Calculated properties

* the reaction Ir(acac)3* → Ir(acac)2* + acac* on Ir(111) precovered with 5.0 O per nm², 1.61 nm² cell, acac: acetylacetonate: rev-vdW-DF2 (remark: DFT didn't follow the whole path) Ir-O bond length in the transition state (breaking bond) 2.07 Å, absolute value of the transition-state imaginary frequency, frozen slab 58 1/cm, transition-state net Bader charge of the adsorbate 0.08 e, ΔE_ZPE‡ for the forward reaction -0.02 eV